{"formula": "ThSe2 (thorium diselenide)", "sg": "Pnma", "xc": "r²SCAN+rVV10", "bulk modulus [GPa]": 87}
{"formula": "LiAsTeO6", "sg": "P-31c", "case": "temperature: 300", "xc": "Boltzmann equation in PBEsol", "mean width of the phonons, as a share of their frequency, at 300 K by the Boltzmann equation in PBEsol [%]": 11.54}